- wurtzite magnesium selenide in P6₃mc, no. 186, H interstitial defect (Hᵢ), in the growth limit that most favours this defect: r2SCAN+rVV10 with HSE06 band edges formation energy with Fermi level at valence band top (charge +1) 0.04 eV, formation energy with Fermi level at valence band top (charge 0) 2.74 eV, formation energy with Fermi level at valence band top (charge -1) 4.23 eV
- orthorhombic zinc germanium nitride, neutral N vacancy defect (VN), under N-rich growth conditions, 4a site at x = 0.07, y = 0.61, z = 0.36: r2SCAN unrelaxed formation energy 3.49 eV, change of net moment 1 μB
- Gd₃ONSe₂(100) surface in C2/m, no. 12, Se termination above Gd: r2SCAN outer atoms move out from slab middle (Se) -0.16 Å
- NiAs-type IrSn(10-11) surface in P6₃/mmc, no. 194, half a layer of Ir termination above Sn: r2SCAN outer atoms move out from slab middle (Ir) -0.20 Å
- Sr11Mg2Si10 in C2/m, (001) surface, ending in half a plane of Sr over Si: r2SCAN surface energy 0.86 J/m²
- anatase titanium dioxide in I4₁/amd, no. 141, N-on-O substitution paired with a N-on-O substitution (NO–NO): HSE06 (remark: a level of N_O–N_O may be missing) binding energy (positive if they attract) (N_O(-1) + N_O(+5) → N_O–N_O(+4)) 4.12 eV, binding energy (positive if they attract) (N_O(-1) + N_O(-1) → N_O–N_O(-2)) -0.07 eV
- LiN3 in C2/m, C on N's site, site 2d at 0 0.5 0.5: r2SCAN with HSE06 band edges (remark: further charges may be stable) transition level above valence band (0/-1) 2.34 eV, transition level below conduction band (0/-1) 2.68 eV
- TiₓSc₁₋ₓAu₄ (x = 0.25) in I4/m, no. 87, random mixed crystal: r2SCAN energy of formation -0.52 eV per atom
- neodymium iodate in P2₁/c, no. 14, Eu-on-Nd substitution (EuNd): r2SCAN with HSE06 band edges unpaired electrons outside 4f shells (charge 0) 6, unpaired electrons outside 4f shells (charge -1) 7
- Ti₃VN₄ in Pm-3m, no. 221, Pt in dilute solid solution: r2SCAN (remark: it replaces N) heat of solution at saturation 5.06 eV, change of volume 15.0 Å³ per solute atom
- TeSO₄ in Ima2, no. 46, O vacancy defect (VO), Wyckoff site 8c, atomic coordinates 0.07, 0.64, 0.5: DD-RSH-CAM (remark: By its imaginary polar vibration the perfect crystal would distort at 0 K, and these numbers are for the undistorted form) transition level above valence band (-1/-2) 3.47 eV, transition level below conduction band (-1/-2) 2.09 eV
- Mo₃MnGa₂C₂ in P3m1, no. 156: r2SCAN nearest neighbours (Mn–C) 2.02 Å, nearest neighbours (Mo–C) 2.11 Å, nearest neighbours (Mn–Ga) 2.66 Å, nearest neighbours (Mo–Ga) 2.73 Å
- 4H-silicon carbide, P-on-Si substitution paired with a P-on-Si substitution (PSi–PSi): HSE06 net spin moment (charge +2) 0 μB, net spin moment (charge +1) 1 μB, net spin moment (charge 0) 0 μB
- Y₆TeO₁₂ in R-3, no. 148, Mg-on-Y substitution (MgY): r2SCAN with HSE06 band edges zero phonon line (electron capture at charge 0) 3.34 eV, relaxation energy (electron capture at charge 0) 1.39 eV, mean phonon energy (electron capture at charge 0) 55 meV, lower bound on the Huang Rhys factor (electron capture at charge 0) 25.2, classical barrier to nonradiative capture (electron capture at charge 0) 0.69 eV, emission peak if radiative (electron capture at charge 0) 1.96 eV
- C₁₇H₁₅N₃O₄S in P-1, no. 2, F-on-O substitution (FO), Wyckoff 2i, at 0.48 0.56 0.74 in direct coordinates: HSE06 transition level above valence band (+1/0) 0.34 eV, transition level below conduction band (+1/0) 2.59 eV, transition level above valence band (0/-1) 2.65 eV, transition level below conduction band (0/-1) 0.29 eV
- CaSn₂F₆ in P-1, no. 2, Li-on-Ca substitution (LiCa): r2SCAN+rVV10 with HSE06 band edges transition level above valence band (0/-1) 1.30 eV, transition level below conduction band (0/-1) 3.00 eV
- La₃ONS₂ in C2/m, no. 12, La vacancy defect (VLa), Wyckoff 4i, at 0.2 0 0.67 in direct coordinates: DD-RSH-CAM transition level above valence band (+3/+2) 0.81 eV, transition level below conduction band (+3/+2) 2.60 eV, transition level above valence band (+2/+1) 1.26 eV, transition level below conduction band (+2/+1) 2.15 eV, transition level above valence band (+1/0) 1.46 eV, transition level below conduction band (+1/0) 1.96 eV
- half-Heusler titanium cobalt antimonide(111) surface, Ti termination above Co: r2SCAN work function 3.63 eV
- α-PbO2-type germanium dioxide, C-on-O substitution (CO): DD-RSH-CAM (remark: further charges may be stable) transition level above valence band (+1/0) 3.15 eV, transition level below conduction band (+1/0) 2.10 eV, transition level above valence band (0/-1) 3.90 eV, transition level below conduction band (0/-1) 1.35 eV
- c-indium oxide, Ti-on-In substitution paired with a Sn-on-In substitution (TiIn–SnIn): r2SCAN binding energy (positive if they attract) (Sn_In(+1) + Ti_In(+1) → Sn_In–Ti_In(+2)) -0.34 eV
- EuPdH3 in Pm-3m: r2SCAN energy of formation -0.59 eV per atom
- ordered Mg₀.₅Cd₀.₅Te(001) surface in Amm2, no. 38, half a layer of Mg termination above 2 Te, from the bulk band edges: HSE06 electron affinity 2.72 eV
- Sc₈C₄N in R-3m, no. 166, Si in dilute solid solution: r2SCAN (remark: it replaces N) heat of solution at saturation 1.53 eV, change of volume 22.8 Å³ per solute atom
- Sr₂Sb(103) surface in I4/mmm, no. 139, half a layer of Sr termination above Sr and Sb: r2SCAN+rVV10 surface energy 0.70 J/m²